Calculated properties

| compound | system | functional | remark | dissociation energy D_0 [eV] |
|---|---|---|---|---|
| anion dissociation (RuHF⁻ → RuF⁻ + H, gas phase) | - | ωB97M-V//ωB97X-D3(BJ) | not checked against measurements | 3.39 |
| anion dissociation (AlClBr2⁻ → AlBr2⁻ + Cl, gas phase) | - | ωB97M-V//ωB97X-D3(BJ) | not checked against measurements | 3.74 |
| gas-phase dissociation GeCl3(OEt)⁻ → GeCl2(OEt)⁻ + Cl | - | ωB97M-V//ωB97X-D3(BJ) | not checked against measurements | 1.93 |
| anion dissociation (SeO2Cl⁻ → SeO2⁻ + Cl, gas phase) | - | ωB97M-V//ωB97X-D3(BJ) | not checked against measurements | 3.19 |
| anion dissociation (InClBr2⁻ → InClBr⁻ + Br, gas phase) | - | ωB97M-V//ωB97X-D3(BJ) | not checked against measurements | 2.24 |
| anion dissociation (ReO2Cl2⁻ → ReOCl2⁻ + O, gas phase) | - | ωB97M-V//ωB97X-D3(BJ) | not checked against measurements | 6.49 |
| the gas-phase dissociation dmae⁻ → (CH3)2NCH2CH2⁻ + O | parent molecule: 2-dimethylaminoethoxyl radical | ωB97M-V//ωB97X-D3(BJ) | not checked against measurements | 5.57 |
| gas-phase dissociation Ge(OH)(Me-amd)⁻ (rearranged) → Ge(OH)⁻ + Me-amd | Me-amd: N,N'-dimethylacetamidinato | ωB97M-V//ωB97X-D3(BJ) | not checked against measurements | 3.12 |
| anion dissociation (SnH2I⁻ → SnH2⁻ + I, gas phase) | - | ωB97M-V//ωB97X-D3(BJ) | not checked against measurements | 3.18 |
| the gas-phase dissociation InEtCl2⁺ → InCl2 + C2H5⁺ | - | ωB97M-V//ωB97X-D3(BJ) | not checked against measurements | 1.19 |
| gas-phase dissociation AlH(OiPr)⁻ → AlH + OiPr⁻ | - | ωB97M-V//ωB97X-D3(BJ) | not checked against measurements | 2.84 |
| formation of the O⁺ fragment ion from gaseous HCHO⁺ by neutral loss of CH2 | - | ωB97M-V//ωB97X-D3(BJ) | not checked against measurements; unsure, as CCSD(T) disagrees | 10.74 |
| dissociation of rearranged RuH2F2⁺ into RuHF2 and H⁺ in the gas phase | - | ωB97M-V//ωB97X-D3(BJ) | not checked against measurements | 6.82 |
| anion dissociation (ScCl3⁻ → ScCl2⁻ + Cl, gas phase) | - | ωB97M-V//ωB97X-D3(BJ) | not checked against measurements | 5.45 |
| anion dissociation (GaHCl⁻ → GaH⁻ + Cl, gas phase) | - | ωB97M-V//ωB97X-D3(BJ) | not checked against measurements | 4.81 |
| gas-phase dissociation InCl2(OSiMe3)⁻ → InCl(OSiMe3) + Cl⁻ | - | ωB97M-V//ωB97X-D3(BJ) | not checked against measurements | 2.47 |
| gas-phase dissociation TaCl3(OiPr)⁻ → TaCl2(OiPr) + Cl⁻ | - | ωB97M-V//ωB97X-D3(BJ) | not checked against measurements; spin-contaminated | 2.23 |
| anion dissociation (AlBr2⁻ → AlBr⁻ + Br, gas phase) | - | ωB97M-V//ωB97X-D3(BJ) | not checked against measurements | 4.58 |
| gas-phase dissociation InCl2(SMe)⁻ → InCl2⁻ + SMe | - | ωB97M-V//ωB97X-D3(BJ) | not checked against measurements | 1.47 |
| gas-phase fragmentation of the InOI⁻ anion to I⁻ and neutral InO | - | ωB97M-V//ωB97X-D3(BJ) | not checked against measurements | 1.21 |
| gas-phase fragmentation of the WO2F⁻ anion to O⁻ and neutral WOF | - | ωB97M-V//ωB97X-D3(BJ) | not checked against measurements | 8.17 |
| gas-phase Br-loss channel [CBr2]⁺ → [CBr]⁺ + Br | - | ωB97M-V//ωB97X-D3(BJ) | not checked against measurements | 2.51 |
| the gas-phase dissociation Rh(EtCp)(C2H4)2⁺ → Rh(EtCp)(C2H4)⁺ + C2H4 | - | ωB97M-V//ωB97X-D3(BJ) | not checked against measurements | 1.36 |
| gas-phase dissociation InMe2(NiPr2)⁺ → InMe2⁺ + NiPr2 | - | ωB97M-V//ωB97X-D3(BJ) | not checked against measurements | 1.88 |